Calculated properties

Task: estimate the ωB97X-D3(BJ) result for the product complex of the gas-phase protolysis ReF6 + N2H4 → Re(NH2NH)F5 + HF (doublet) (remark: spin-contaminated).
Answer: hydrogen–fluorine distance for the bond that the reaction forms 0.95 Å and Mayer bond order (MBO) of the H–F bond created during the reaction 0.90

Q: What does ωB97M-V/C-PCM//B3LYP-D4 give for the aqueous oxidation of the Si-Si bond of Si(OH)3-SiH2PH2 (a cluster model of phosphorus-doped silicon) by H2O2 (+3 explicit H₂O, c(etchant) = 1 mol/L, stepwise oxidation, alternative to the most favorable path found) (remark: this method missed its lab check)?
A: The largest free energy barrier at 25 °C measured from the reactants or any preceding minimum is 108.2 kJ mol⁻¹.

Task: estimate the PBEsol result for aluminum atoms randomly occupying silicon lattice sites in cubic NiSi2 (Fm-3m, cubic) (Si-site fraction 9%, overall site fraction 5.8/100).
Answer: typical nearest-neighbor distance d(Al–Al) 3.81 Å, typical separation of Al from its nearest Ni neighbour 2.38 Å, typical separation of Al from its nearest Si neighbour 2.67 Å, typical nearest-neighbor distance d(Ni–Ni) 3.75 Å, typical separation of Ni from its nearest Si neighbour 2.31 Å and typical nearest-neighbor distance d(Si–Si) 2.68 Å

Q: What does HSE06 on r²SCAN geometries give for an H atom (of a hydroxyl; nearest O at 0.999 and 1.66 Å; its O has Zn at 1.94 Å (which has 4 O), In at 2.06 Å (6 O)) at interstitial H (charge +1; as a hydroxyl; nearest metals Zn at 2.3 Å, Zn at 2.5 Å, In at 2.6 Å, In at 2.9 Å and Zn at 2.9 Å) in amorphous In-Zn mixed oxide with a molar In-to-Zn ratio of 1:3 (remark: such values missed their lab check, which had only other elements; a learned potential made the glass; includes a lasting rearrangement of the glass)?
A: The nuclear quadrupole coupling constant C_Q of ²H is 0.193 MHz and the EFG asymmetry parameter η is 0.09.

Task: estimate the r2SCAN result for a pair made of substitutional C on the As site and Li at an interstitial site in ZB GaAs (charge 0, C3v symmetry, local vibrational mode: the 4th highest of 4).
Answer: harmonic isotope shift for ⁷Li → ⁶Li substitution at the defect Li site 23.9 cm^-1

Task: estimate the ωB97M-V//ωB97X-D3(BJ) result for gaseous V(NtBu)F3 (name: (tert-butylimido)trifluorovanadium).
Answer: anion energy change on optimisation from the neutral molecule's geometry -0.84 eV

Q: What does r²SCAN+rVV10//rev-vdW-DF2 give for Al(acac)(CH3) adsorbed on Ru(10-11) (acac: acetylacetonate) (remark: the same calculation in rev-vdW-DF2 missed its lab check)?
A: The reaction energy to form it from solid aluminum and gaseous CH4, H2O and H2 is 1.46 eV.

Q: What does rev-vdW-DF2 give for the reaction SiH3N(CH3)2* → N(CH3)2* + SiH3* on Si-terminated tetragonal WSi2(112) precovered with 4.0 N(CH3)2 per nm² (slab area 1.24 × 10⁻¹⁴ cm² per cell) (remark: this method missed its lab check on clean surfaces' barriers; only an estimate, as no saddle converged; it binds differently on the clean surface)?
A: The coverage-induced shift of the transition-state energy from its clean-surface value, both relative to the gas phase is 2.04 eV.

Q: What does rev-vdW-DF2 give for adsorbed Al(CH3)3 on Rh(211) bearing 1.7 preadsorbed 1,1,1,5,5,5-hexafluoroacetylacetonate (hfac) groups per nm² (1.78 nm² cell, hfac: hexafluoroacetylacetonate) (remark: this method missed its lab check on clean surfaces; the layer rearranges into a higher form than its reference, and a lower one may exist; an adsorbed state may be short-lived; it may split as it lands; the layer has a lower arrangement that the search missed; the search may have missed a lower arrangement of the layer)?
A: The adsorbate binding energy (negative = attractive) is -2.29 eV.

Q: What does r²SCAN+rVV10 with HSE06 band edges give for substitutional I on the S site in 3R-MoS2 (3a site, CN = 3 (Mo), d_avg = 2.40 Å) (remark: this method missed its lab check)?
A: The highest stable defect charge state is 1 e.

Q: What does HSE06 give for substitutional Zn on the Al site in sapphire (Al2O3) (total magnetic moment 1 μB for q = 0 and 0 μB for q = -1) (remark: such energies were too low in their lab check)?
A: The vertical emission energy for radiative electron capture at charge state 0 is 6.19 eV, the E_abs for electron photoemission to the conduction band from q = -1 (vertical) is 7.87 eV, the Eem^vert (h⁺ capture, initial q = -1) is 0.24 eV and the vertical optical ionization energy, hole to the valence band, initial charge state 0 is 1.92 eV.

Q: What does PBEsol on rescaled r²SCAN geometries give for N trapped at a vacancy of Ti in Ti5Si3 (P63/mcm) (the lowest of the inequivalent Ti sites, N next to 5 Ti, including the vacancy's formation, N taken from NH3 with release of H2, removed Ti referred to the pure element) (remark: not checked against measurements; a site further from the vacancy may bind it more)?
A: The E_sol (no ZPE) is 1.31 eV and the solution energy including r2SCAN zero-point energy is 0.89 eV.

Q: What does DD-r²SCAN give for a pair made of substitutional Al on the Y site and substitutional Zr on the Y site in bixbyite Y2O3 (energetically preferred configuration in each charge state) (remark: not checked against measurements)?
A: The relaxation volume for q = +2, EF at the VBM is -18.2 Å³ and the trace of the relaxation volume tensor for q = +2, EF at the CBM is -8.9 Å³.

Task: estimate the CCSD(T)//ωB97X-D3(BJ) result for the protolytic elimination of HCl from PtCl2(CO)2 + CH3CH2OH to form Pt(CH3CH2O)Cl(CO)2 in the gas phase (remark: the same calculation in ωB97M-V missed its lab check on activation energies; its basis overbinds saddles with such heavy atoms, so the barrier is probably too low).
Answer: enthalpy of the singlet transition state relative to the separated reactants at 298 K 93.4 kJ mol⁻¹

Task: estimate the PBEsol on r²SCAN+rVV10 geometries result for a free-standing 4-cation-layer (0001) slab of hexagonal P-3m1 La2O3 (2×2 slab supercell, top and bottom each binding 3 HCl per 53 Å² cell, (hkl) in the 3.9 × 3.9 × 6.1 Å setting) (remark: not checked against measurements; the film left that phase as it relaxed, and what it became depends on the search; the phase may yet survive in DFT; sensitive to the arrangement of H).
Answer: magnitude of the vacuum-level step across the film 0.09 eV

Q: What does RPBE//r²SCAN+rVV10 give for the etch step (*Si)GeF3 + *Ge-F → *Si + *Ge + GeF4(g) (GeF4 leaving, with a neighbour's F; once the site has reacted with 2 F2) on (2×1) Si0.5Ge0.5(100) with one fluorine atom chemisorbed on each atom of the surface dimers (at the Ge that starts bonded to F at 1.70, F at 1.76, F at 1.76, F at 2.27 and Si at 2.37 Å, whose 2.37 Å bond breaks, 1.22 nm² cell) (remark: r2SCAN+rVV10 missed its lab check on desorption; may include the relief of strain in an etched pit; one random arrangement of the alloy)?
A: The net energy change of the reaction ending in isolated products is 0.06 eV and the E_des of the gaseous product is -0.31 eV.

Task: estimate the optB88-vdW//rev-vdW-DF2 result for the reaction AlH3(N(CH3)3)* → AlH3* + N(CH3)3* on Al-terminated RuAl(100) precovered with 5.6 Cl per nm² (slab area 1.07 × 10⁻¹⁴ cm² per cell) (remark: the same calculation in rev-vdW-DF2 missed its lab check on clean surfaces' barriers; the search may have missed a lower arrangement of the layer; no saddle, and the path may rise further).
Answer: peak energy of the proposed reaction pathway with respect to the adsorbed reactant 1.40 eV and energy of the highest point on the proposed path relative to the gas-phase reactant -1.82 eV

Task: estimate the r2SCAN result for Fe on Zr's site in HfZrO4 (P-1) (an ordered alloy) (remark: this charge state isn't settled).
Answer: nearest-neighbour Fe–O distance, charge state +3 1.77 Å and off-center distance of the Fe dopant, charge state +3 0.46 Å

Q: What does r2SCAN give for a Zn atom (bonded to 4 O; 2.67 Å from the defect) at interstitial H (charge -1; as H on metal; nearest metals Zn at 1.6 Å, Ga at 1.9 Å, Ga at 2.7 Å, Zn at 2.7 Å and Zn at 3.6 Å) in amorphous phase of In-Ga-Zn-O with 1:3:2 cation stoichiometry (remark: not checked against measurements; a learned potential made the glass; usually not the lowest form at this charge; without the cell's charged background, about 0.2 eV higher per unit of positive charge; with the core hole its sign may differ)?
A: The initial-state ΔBE(Zn 1s) vs. the Zn mean in the defect-free film is -0.25 eV and the change in the atom's initial-state Zn 1s binding energy on introducing the defect is -0.17 eV.

Q: What does ωB97X-D3(BJ) give for the transition state of the gas-phase ligand metathesis of VOCl3 with SiH(CH3)3 yielding VH(O)Cl2 and SiCl(CH3)3 (singlet reaction channel)?
A: The interatomic distance R(V-Cl) of the cleaving bond is 2.33 Å, the MBO(V–Cl) for the breaking bond is 0.72, the interatomic distance R(Si-H) of the cleaving bond is 1.73 Å, the MBO(Si–H) for the breaking bond is 0.31, the incipient V–H bond distance is 1.65 Å and the Mayer bond order of the incipient V···H bond is 0.59.

Q: What does rev-vdW-DF2 give for SiH2I2* → SiH2I* + I* on Si-terminated C54-TiSi2(111) (8.8 preadsorbed Si/nm²) (slab area 1.36 × 10⁻¹⁴ cm² per cell)?
A: The TS I···Si distance (bond cleavage) is 2.60 Å, the imaginary frequency of the transition state (magnitude, rigid slab) is 38 cm^-1, the net charge on the adsorbate at the saddle point (Bader partitioning) is -0.21 e and the ZPE correction to Ea,fwd is -0.02 eV.

Q: What does HISS + one-dimensional multiphonon theory with HSE06 coupling give for Se on O's site in beta-Ga2O3 (C2/m) (on the O site with 3 Ga neighbours at a mean 1.91 Å, net spin 1 μB at charge +1 and 0 μB at charge 0) (remark: one charge is never the lowest (negative U); the host also self-traps holes; such values missed their lab check badly, and real capture can be far faster)?
A: The hole capture cross section by direct multiphonon emission at 300 K for the defect in charge state 0 is 2.4e-17 cm².

Task: estimate the rev-vdW-DF2 result for decomposition of adsorbed Zn(C2H5)2 to adsorbed Zn(C2H5) and adsorbed C2H5 on Mo(110) with 8.0 preadsorbed Cl atoms per nm² (slab area 1.12 × 10⁻¹⁴ cm² per cell) (remark: this method missed its lab check on clean surfaces' barriers; the layer rearranges into a higher form than its reference, and a lower one may exist; the saddle has no imaginary mode on a rigid slab).
Answer: activation energy from the adsorbed reactant 0.26 eV

Q: What does r2SCAN give for a Si dangling bond (backed by three Si, a centre of the Pb family) with added O near the interface of SiO2 on (001)-oriented Si (structure model 3) (depth in Si = 0.9 Å, relative to interface 1) (remark: one site in one model; shallow levels aren't counted; a lower structure may be missing; the passivant also bonds to other atoms; includes a wider rearrangement of the stack; its rebonding leaves an atom further out short of a bond)?
A: The ground-state charge state in the p-type limit (EF at the Si VBM) is 1 e and the charge state of lowest formation energy at the Si conduction band minimum is 0.00 e.

Q: What does r²SCAN on r²SCAN+rVV10 geometries give for a Cl atom (in Cl3Si; bonded to Si, and to Hf of the surface; Cl-Si 2.15 Å, Cl-surface Hf 2.93 Å) of the adsorbed product of the step SiCl3* → SiCl2* + Cl* (earlier: Si2Cl6 dissociates at its bond to SiCl3; SiCl3 = trichlorosilyl) on bare, unpassivated (-111) surface of the monoclinic polymorph of HfO2 (coverage = 0.76/nm2) (remark: the product may have lower forms)?
A: The ground-state Bader charge of Cl is -0.73 e, the Bader atomic charge q(Cl) in the core-hole final state, hole charge counted is -0.02 e and the ΔN_Bader of the adsorbate (core-hole state minus ground state, overestimates charge transfer) is 0.21.

Task: estimate the r²SCAN on HSE06 geometries result for a pair made of substitutional S on the N site and a N vacancy in wurtzite AlN (P6_3mc, hexagonal) (charge +1, spin 1/2, about C1 symmetry, nucleus: N with 4 Al at 1.87 to 1.89 Å, 4.52 Å from the atom with the most spin) (remark: in a test radical the isotropic part was over 25% off the all-electron value).
Answer: ¹⁴N isotropic hyperfine coupling constant 20.8 MHz and ¹⁴N anisotropic hyperfine constant b (A∥ = a + 2b) 2.42 MHz

Task: estimate the CCSD(T)//ωB97X-D3(BJ) result for the gas-phase protolysis InF3 + (CH3)2NNH2 → In(CH3N(CH3)NH)F2 + HF.
Answer: enthalpy change of the reaction at 298 K 2.7 kJ mol⁻¹

Q: What does PBEsol on rescaled r²SCAN geometries give for a substrate-free layer, 1.25 nm thick, parallel to the (110) plane of cubic Al2Pt (Fm-3m, cubic) (6-atomic-layer-thick film) (remark: not checked against measurements)?
A: The E − E_bulk per atom at 0 K is 0.259 eV atom⁻¹ and the excess energy normalized by the nominal surface area at 0 K is 1.52 J/m^2.

Task: estimate the rev-vdW-DF2 result for a cluster of 5 Pd atoms on a MoTe2 monolayer (putative global minimum, unreacted with the surface) (remark: the same calculation in r2SCAN+rVV10 missed its lab check).
Answer: binding energy per atom relative to isolated adatoms (positive = bound) 0.22 eV, formation energy per atom with respect to bulk metal 1.28 eV and per-atom atomisation energy of the adsorbed cluster into gas-phase atoms, leaving the clean slab 2.74 eV

Task: estimate the PBEsol result for the band of the Hf-O stretch of O bonded to B and Hf (one mode per cell) at the reacting site after the step B-O-H* + HfCl4 → B-O-HfCl3* + HCl (earlier: BCl3 binds at O-H and loses Cl as HCl, then H2O replaces the grafted group's Cl with OH, releasing HCl (twice)) on SiO2(101) (α-cristobalite, 4.9 single silanols/nm²) (computational cell 1.6 nm² in area) (remark: not checked against measurements; the product may have lower forms; less sure, as it couples to atoms that were held).
Answer: IR intensity per cell from the dynamic dipole normal to the surface 82 km/mol

Q: What does HSE06 give for substitutional Ta on the Ga site in cubic ordered Ga0.75Al0.25P (P-43m, cubic) (ordered alloy) (remark: spin-orbit coupling matters here, and is left out; less sure for a partly filled d or f shell)?
A: The ε(2+/1+) − Ev is 0.39 eV, the Ec − ε(2+/1+) is 1.90 eV, the ε(1+/0) − Ev is 1.01 eV and the Ec − ε(1+/0) is 1.28 eV.

Q: What does r²SCAN-D4//ωB97X-D3(BJ) give for the reactant complex (RC) for HfCl4 + CH3CH(CH3)OH → Hf(CH3CH(CH3)O)Cl3 + HCl (protolysis, gas phase) (multiplicity = 1) (remark: not checked against measurements)?
A: The enthalpy at 298 K with respect to the infinitely separated reactants is -87.2 kJ mol⁻¹.